formula & case & functional & remark & result \\
\hline
one Sc atom on defect-free freestanding single-layer GaSe & at the transition state for passing through & r²SCAN+rVV10 & - & structural deformation energy of the sheet 2.94 eV \\
single Se atom on free-standing monolayer 1H-MoS$_2$ with O substituting one S in the top layer & at the transition state for passing through & r²SCAN+rVV10 & bonds of the sheet break open; new bonds form within the sheet & energy penalty for distortion of the host sheet 7.41 eV; net spin moment 0.00 μ_B \\